DFT results

HSE06 ΔSCF on r2SCAN+rVV10 geometries gives a surface Hf atom (bonded to 5 O and N, and to S of the adsorbate; 1.3 Å below the adsorbate-free surface's top heavy atom) beside intact adsorbed H2S on aminated m-HfO2(001) with 3.8 bridging NH2/nm² and 3.8 bridging OH/nm² (surface coverage 0.95 nm⁻²) (remark: its lab check passed, but had no case like this; the surface is metastable, as it has a lower form; less sure for a transition metal in a compound) a Hf 4f7/2 CLS relative to the substrate component of -0.19 eV.